With DFT-PBEsol, we obtain for V3C2N [Immm] a lowest optical phonon frequency at Γ (imaginary shown as negative) of 108.1 cm^-1.
Calculations on K2SrOsO6 [Fm-3m] with DFT-r2SCAN yield a lowest optical phonon frequency at Γ (imaginary shown as negative) of -59.72 cm^-1.
With DFT-r2SCAN, we obtain for ordered Cd0.5Hg0.5S [I-42d] (+1.5% biaxial strain parallel to (100), zero out-of-plane strain) a lowest optical phonon frequency at Γ (imaginary shown as negative) of 30.49 cm^-1.
With PET-OMAD-S (machine-learned potential), we obtain for Cu2ZnSiSe2Te2 [Fmm2] (+1% uniaxial strain along [001]) a lowest optical phonon frequency at Γ (imaginary shown as negative) of 55.61 cm^-1.
With DFT-PBEsol, we obtain for ReFeB2 [Amm2] a lowest optical phonon frequency at Γ (imaginary shown as negative) of 156.8 cm^-1.
Calculations on Na2GeMoN4 [I-4] (uniaxially strained by -1.6% along [001]) with DFT-PBEsol yield a lowest optical phonon frequency at Γ (imaginary shown as negative) of 123.8 cm^-1, an average electronic part of the relative permittivity of 5.671, a directionally averaged long-wavelength refractive index of 2.381 and a birefringence n∥ − n⊥ relative to the optic axis of 0.003.
Calculations on PtPdNi2Si2 [P3m1] with DFT-PBEsol yield a lowest optical phonon frequency at Γ (imaginary shown as negative) of 102.5 cm^-1, a phonon-induced electrical resistivity parallel to the basal plane at 300 K of 13.10 uOhm cm, a ρc (phonon-limited, 300 K) of 16.18 uOhm cm, an electron-phonon coupling parameter of 0.320 and an average distance an electron travels between collisions at 300 K of 8.719 nm.
Calculations on Sr3La3AlGa2Si3 [C2] with DFT-PBEsol yield a lowest optical phonon frequency at Γ (imaginary shown as negative) of 79.03 cm^-1.
Calculations on GaAl3N3P [Amm2] with vdW-DF2 yield a lowest optical phonon frequency at Γ (imaginary shown as negative) of 118.5 cm^-1.
With SevenNet-l3i5 (machine-learned potential), we obtain for ZrWCoSi2 [I-4m2] (+3% equibiaxial strain in (110)) a lowest optical phonon frequency at Γ (imaginary shown as negative) of -55.64 cm^-1.
Calculations on AlBiSe [P21/m] (+1.2% uniaxial strain along [010]) with r2SCAN+D3(BJ) yield a lowest optical phonon frequency at Γ (imaginary shown as negative) of 50.02 cm^-1.
With DFT-r2SCAN, we obtain for Sr2ZnO2Br2 [C2/m] a lowest optical phonon frequency at Γ (imaginary shown as negative) of 61.12 cm^-1, an average electronic part of the relative permittivity of 3.500 and a directionally averaged long-wavelength refractive index of 1.871.